Formula & Space group & Theory & Result \\
\hline
Sc$_{2}$TaCo$_{2}$ & Immm & r2SCAN & bulk modulus 118 GPa \\
Sc$_{6}$SbAs$_{2}$S$_{3}$ & C2/m & r2SCAN & field gradient Vzz (Sb) 2.60 ×10²¹ V/m²; field gradient's asymmetry (Sb) 0.08; quadrupole coupling size (Sb) 34.2 MHz; highest NQR line (Sb) 10.2 MHz; field gradient Vzz (As) 0.64 ×10²¹ V/m²; field gradient's asymmetry (As) 0.49 \\
La2Pd3AuSi4 & P-4m2 & r2SCAN & colour CIELAB (L*) 74; colour CIELAB (a*) 2; colour CIELAB (b*) 2; colour CIELAB (C*) 3 \\
LaGaSe$_{2}$ & Pmc2$_{1}$ & r2SCAN+rVV10 shifted to the HSE06 gap & computed onset above band gap 0.66 eV; onset of direct absorption at 10 per μm 2.16 eV; direct absorption at 589 nm 8.5 per μm; efficiency of an ideal solar cell 0.5 μm thick by direct absorption 14.8 % \\
La3Ag3Ga8 & Immm & r2SCAN & shear modulus 42.7 GPa; Young's modulus 108 GPa; Poisson ratio 0.27; density 7.52 g/cm³; hydrostatic bulk modulus 76.7 GPa; universal anisotropy index 0.44 \\
LaNiCuAl$_{2}$ & P4/nmm & r2SCAN & energy of formation -0.45 eV/atom \\
K4Ge2O[B4O8(OH)]2 & C2/c & r2SCAN & energy of formation -2.32 eV/atom \\
CaGaO(BO3) & Ccc2 & r2SCAN & shear modulus 27.1 GPa; Young's modulus 73.6 GPa; Poisson ratio 0.36; density 3.26 g/cm³; hydrostatic bulk modulus 87.5 GPa; universal anisotropy index 1.3 \\